Calculated properties

## bare Ta(110), surface Ta atom (bonded to H and 10 Ta, and to Si of the adsorbate; 0.1 Å above the adsorbate-free surface's top heavy atom) beside the adsorbed product of the step SiH2Cl* → SiH2* + Cl* (earlier: SiH2Cl2 dissociates at its bond to Cl), coverage 0.81 per nm²
r²SCAN ΔSCF on r²SCAN+rVV10 geometries results
remark: its lab check passed, but had no case like this; the product may have lower forms
core-level Ta 4f7/2 binding energy (from the Fermi level, calibrated to one measured line): 21.97 eV
core-level Ta 4f7/2 binding-energy shift (relative to the substrate's own line): 0.40 eV
initial-state part of the Ta 4f7/2 shift (relative to the substrate's own line): 0.44 eV
final-state (screening) part of the Ta 4f7/2 shift (relative to the substrate's own line): -0.04 eV